First-principles data

HSE06 run on TlHClBr in Cm finished: cell parameter a = 8.902 Å, lattice parameter b = 5.152 Å, lattice constant c = 7.353 Å
PBEsol run on LaAuCu2, (11-20) film, about 9 Å thick (on the ordered crystal's own axes), with Pt for the outermost Au finished: calculated Eg = 0.00 eV
r2SCAN+SOC run on Sc3Se in P1, neutral Sc vacancy (13-fold site), 32-atom cell finished: DOS within ~0.4 eV of EF = 1.078 states/eV per atom
PBEsol run on ZrTi₅C₆ in P4/mmm, B(C) (site 3 of 4), 1 in 24 finished: DOS within ~0.4 eV of EF = 0.171 states/eV per atom
SevenNet-0 (machine-learned potential) run on Cu3Au-type CrPt₃, Sb(Cr), 1 in 8 finished: ΔE_sub = 0.26 eV
PET-OMat-S (machine-learned potential) run on ZrTi₂N₄ in Cmcm finished: mean atomic volume = 10.5 Å³ per atom
r2SCAN+D3(BJ) run on Hf₂ZrS₄Se₂ in C2, 2D sheet, 1 layer finished: E_form = -1.70 eV atom⁻¹
r2SCAN+D3(BJ) run on La₄Cu₄O₄SSe₃ in P4mm, Sᵢ⁰, 32-atom cell, from the pure elements finished: defect formation energy = 1.60 eV
PBEsol run on MgIn3Ga2O8 in Imm2 finished: mean atomic volume = 12.4 Å³ per atom
r2SCAN run on BaCuPS₄ in I-4, Va(P)⁰, 28-atom cell finished: total magnetization of the cell = 1 Bohr magnetons, largest on-site spin moment = 0.214 Bohr magnetons
r2SCAN run on Zr2Ag4Zn3 in Fmmm, (001) surface, 6.7 Å film finished: mean distance to the closest neighbouring atom = 2.720 Å, film thickness t from the outermost nuclear positions = 4.649 Å, minimum interatomic distance = 2.506 Å
PET-OMAD-S (machine-learned potential) run on CdZn4SeTe4 in Cm, neutral Te vacancy (site 4 of 4), 30-atom cell, from the pure elements finished: defect formation energy = 3.02 eV
r2SCAN run on In₆Al₄P₇NAs₂ in Pm finished: mean atomic volume = 22.9 Å³ per atom
MS1 run on TiCuB in Cmcm (remark: doubtful: it includes the strain energy of another functional's geometry) finished: E_form = -0.60 eV atom⁻¹
PET-OMat-S (machine-learned potential) run on YbPt₂B in P6₂22 finished: mean atomic volume = 16.1 Å³ per atom
r2SCAN+D3(BJ)-ATM run on BaAg₂IrF₈ in P2/m finished: DOS within ~0.4 eV of EF = 0.304 states/eV per atom, spin polarization ratio near the Fermi energy = -55.18 %, largest on-site spin moment = 0.543 Bohr magnetons
HSE06 run on La₂IrPt₃Si₄ in P-4m2, Cᵢ⁰, 40-atom cell finished: DOS within ~0.4 eV of EF = 0.337 states/eV per atom
N12 run on Sc₅AgSe₆S₂ in R3m finished: reciprocal of the direction-averaged inverse hole effective mass = 1.673 m_e, alloy formation enthalpy from the F-43m parent compounds Sc₅AgS₈ and Sc₅AgSe₈ = 3.263 meV atom⁻¹
PBEsol run on Mg₂Pb₂S₃Se in Pm, Sb(S) (site 3 of 3), 1 in 12 finished: ΔE_sub = 2.85 eV
LDA run on Ti2AlO5 in Cmcm, (001) surface, 14.5 Å film finished: calculated Eg = 0.00 eV
mBJ run on MgZnAg4Si2S8 in Amm2 finished: calculated Eg = 2.42 eV
r2SCAN run on LaPd₂GaGe in P4/nmm, Va(Pd)⁰ (5-fold site), 30-atom cell finished: DOS within ~0.4 eV of EF = 0.648 states/eV per atom
r2SCAN run on Mg₂YAg in F-43m, Cᵢ⁰, 32-atom cell, from the pure elements finished: defect formation energy = 1.06 eV
PBEsol run on SrPt₃Si₂ in P6₃/mmc, (10-10) face, 10.9 Å film finished: surface formation energy = 1.70 J/m2